Simulation summary

Formula  Space group  Method  Remark  Mixing energy relative to In4PSb3 and Ga4PSb3 in the Cm structure [meV/atom]
In2Ga2PSb3  No. 8  LAK  doubtful: it includes the strain energy of another functional's geometry  28.44